First-principles data

When chlorine (Cl) (Cmce, #64) is calculated with HSE06, the calculated least direct gap is 3.69 eV.
When Sr4LaO(BO3)3 (Cm) is calculated with r2SCAN, the calculated least direct gap is 4.62 eV.
We ran r2SCAN0 on LuAM (Lu$_4$Al$_2$O$_9$) (P2$_1$/c, #14) and found that its calculated least direct gap is 6.93 eV, its density is 7.76 g/cm³ and its energy above competing phases is 37 meV/atom.
We ran HSE06 on NaRbO (P4/nmm, #129) and found that its calculated least direct gap is 3.94 eV and its calculated band gap with spin-orbit coupling is 3.79 eV.
We ran HSE06 on MoLuO$_4$ (P-1, #2) and found that its calculated least direct gap is 2.05 eV and its calculated band gap with spin-orbit coupling is 1.96 eV.
We ran HSE06 on MgHgTe2 (R3m) and found that its calculated least direct gap is 0.99 eV, its density is 5.77 g/cm³ and its energy above competing phases is 8 meV/atom.
When LuAl(BO3)2 (R-3) is calculated with HSE06, the calculated least direct gap is 7.89 eV, the calculated band gap with spin-orbit coupling is 7.76 eV, the density is 5.58 g/cm³ and the energy above competing phases is 16 meV/atom.
When nitrogen oxychloride (NOCl) (P2$_1$/c, #14) is calculated with HSE06, the calculated least direct gap is 2.77 eV.
We ran HSE06 on VNbO$_5$ (Pnma, #62) and found that its calculated least direct gap is 3.31 eV.
When InScS$_3$ (Cmc2$_1$, #36) is calculated with HSE06, the calculated least direct gap is 3.07 eV, the calculated band gap with spin-orbit coupling is 2.97 eV, the density is 3.37 g/cm³ and the energy above competing phases is 30 meV/atom.
We ran HSE06 on double perovskite TaScSr$_2$O$_6$ (P2$_1$/c, #14) and found that its calculated least direct gap is 5.16 eV and its calculated band gap with spin-orbit coupling is 5.06 eV.
When AgZnGaTe3 (Cm) is calculated with HSE06, the calculated least direct gap is 0.98 eV and the calculated band gap with spin-orbit coupling is 0.83 eV.
We ran r2SCANh on CdSr$_3$O$_4$ (Pm-3m, #221) and found that its calculated least direct gap is 2.01 eV, its density is 5.69 g/cm³ and its energy above competing phases is 41 meV/atom.
We ran HSE06 on CdTl$_2$GeTe$_4$ (I-42m, #121) and found that its calculated least direct gap is 0.76 eV and its calculated band gap with spin-orbit coupling is 0.59 eV.
We ran HSE06 on Cd$_3$HgS$_4$ (Pmn2$_1$, #31) and found that its calculated least direct gap is 1.72 eV, its density is 5.40 g/cm³ and its energy above competing phases is 2 meV/atom.
When bismuth oxyselenide (Bi$_2$O$_2$Se) (I4/mmm, #139) is calculated with HSE06, the calculated least direct gap is 2.19 eV.
We ran HSE06 on CdGeIn2Sb4 (I-42m) and found that its calculated least direct gap is 0.23 eV and its calculated band gap with spin-orbit coupling is 0.00 eV.
We ran HSE06 on Rb$_3$Se$_2$S (P-62m, #189) and found that its calculated least direct gap is 2.18 eV and its calculated band gap with spin-orbit coupling is 1.79 eV.
We ran HSE06 on Cd$_5$Te$_4$S (Imm2, #44) and found that its calculated least direct gap is 1.37 eV and its calculated band gap with spin-orbit coupling is 1.16 eV.
When AlZn$_2$O$_2$N (Cmc2$_1$, #36) is calculated with HSE06, the calculated least direct gap is 3.28 eV, the density is 4.97 g/cm³ and the energy above competing phases is 29 meV/atom.
When Ta$_6$Sr$_3$Si$_4$O$_{26}$ (P-62m, #189) is calculated with HSE06, the calculated least direct gap is 4.70 eV, the calculated band gap with spin-orbit coupling is 4.67 eV, the density is 5.87 g/cm³ and the energy above competing phases is 4 meV/atom.
When zinc rhodium oxide spinel is calculated with HSE06, the calculated least direct gap is 2.92 eV, the density is 7.26 g/cm³ and the energy above competing phases is -84 meV/atom. Experiment gives it a band gap of 2.2 eV (spinel, approximate).
We ran HSE06 on Au2ThF8 (P-1) and found that its calculated least direct gap is 3.22 eV.
We ran HSE06 on VMo2O6 (P42/mnm) and found that its calculated least direct gap is 0.80 eV and its density is 5.87 g/cm³.